We ran r2SCAN on N1 Nb1 (Fm$\bar{3}$m, #225) (relaxed (110)[1$\bar{1}$0] shear, constant hydrostatic P = 4 GPa, stress and strain measured from the pressurized state) (remark: in r2SCAN the structure is unstable, or nearly so, even before it's strained) and found that its separation of the niobium–nitrogen neighbours most extended by the load when sheared to 17.5% strain is 2.456 angstrom and its separation of the niobium–nitrogen neighbours most extended by the load when sheared to 21% strain is 2.517 angstrom.